Simulation summary

Task: estimate the SOGGA result for ZrNi$_{4}$Sb (zirconium nickel antimonide) (F$\bar{4}$3m).
Answer: calculated band gap 0.00 eV

Q: What does DFT-HSE06 give for In$_{3}$Al$_{2}$Sb$_{5}$ (indium aluminum antimonide) (R3m)?
A: The calculated band gap is 0.88 eV.

Task: estimate the DFT-r2SCAN result for intermetallic LaPtAl$_{2}$ (P2$_{1}$/m) (using the LaPtSn$_{2}$ cell parameters).
Answer: calculated band gap 0.00 eV

Q: What does PBEsol+DMFT give for intermetallic FePt$_{3}$Pd$_{3}$ (Cm)?
A: The calculated band gap is 0.00 eV.

Q: What does GW (G0W0 from PBEsol) give for wurtzite-derived Mg$_{2}$SbN$_{3}$ (Cmc2$_{1}$)?
A: The calculated band gap is 2.65 eV.

Q: What does DFT-HSE06 give for AuAg$_{2}$Se$_{2}$ (gold silver selenide) (C2/m) (using the AuAg$_{2}$S$_{2}$ cell parameters)?
A: The calculated band gap is 0.00 eV.

Task: estimate the DFT-HSE06 result for ZrSnSi$_{2}$O$_{8}$ (I$\bar{4}$) ((001) biaxial strain, ε$_{∥}$ = +3%, ε$_{⊥}$ = 0).
Answer: calculated band gap 4.09 eV

Task: estimate the HSEsol result for NaVBr6 (F-43m).
Answer: calculated band gap 1.13 eV

Q: What does DSH give for Cu$_{2}$AuInTiSe$_{4}$ (P$\bar{4}$2m)?
A: The calculated band gap is 2.17 eV.

Task: estimate the SCAN0 result for MgCdZnSe$_{3}$ (magnesium cadmium zinc selenide) (P6$_{3}$mc).
Answer: calculated band gap 3.02 eV

Task: estimate the DFT-HSE06 result for In2Al5P5Sb2 (R3m) (+1.5% uniaxial strain along [11-20]).
Answer: calculated band gap 0.82 eV

Q: What does SCAN give for AlB6P7 (R3)?
A: The calculated band gap is 1.57 eV.